First-principles data

formula & theory & result \\
\hline
Zn(0001)/Sc-terminated ScB$_{2}$(11$\bar{2}$1) & r2SCAN+rVV10 & work of adhesion (capped at twice the metal surface energy) 1.31 J/m²; contact angle θ 0 degrees \\
Zn(0001)/C49-type TiSi$_{2}$(010) & r2SCAN+rVV10 & work of adhesion (capped at twice the metal surface energy) 1.37 J/m² \\